r²SCAN with hybrid band edges run on GaN/Ba0.8Si0.2O1.2 interface (remark: a learned potential made the glass; this method missed its lab check) finished: valence-edge offset (barrier for holes) = 0.195 eV
r²SCAN with HSE06 band edges run on Ti3AlC2 in contact with H-terminated diamond(100) (remark: this method failed its lab check) finished: ΦBp = 0.29 eV
r²SCAN+rVV10 with HSE06 band edges run on orthorhombic MoP2(010)/orthorhombic LaAsTe(001) (remark: this method failed a lab check: a barrier's change between two metals on one substrate) finished: ΦBp = 0.14 eV
r²SCAN+rVV10 with HSE06 band edges run on CsCl-type LiTl(111)/hexagonal K3Bi(10-10) (remark: this method failed a lab check: a barrier's change between two metals on one substrate) finished: ΦBp = 0.42 eV
r²SCAN with hybrid band edges run on GaN/Al0.6Sc0.4O1.29N0.14 interface (remark: a learned potential made the glass; this method missed its lab check) finished: valence-edge offset (barrier for holes) = 0.48 eV
r²SCAN with hybrid band edges run on GaN/Al0.9Sm0.1O1.5 interface (remark: a learned potential made the glass; 4f levels left out; this method missed its lab check) finished: valence-edge offset (barrier for holes) = 1.197 eV
r²SCAN+rVV10 with HSE06 band edges run on tetragonal FeNi(101)/trigonal SrMg2Bi2(0001) (remark: this method failed a lab check: a barrier's change between two metals on one substrate) finished: ΦBp = 0.09 eV
r²SCAN+rVV10 with HSE06 band edges run on P-62m Pd2Ge(11-21) on R3m GeTe(11-20) (remark: this method failed a lab check: a barrier's change between two metals on one substrate) finished: ΦBp = -0.12 eV
r²SCAN+rVV10 with HSE06 band edges run on Fm-3m Ni(110) on R3m GeTe(11-20) (remark: this method failed a lab check: a barrier's change between two metals on one substrate) finished: ΦBp = 0.25 eV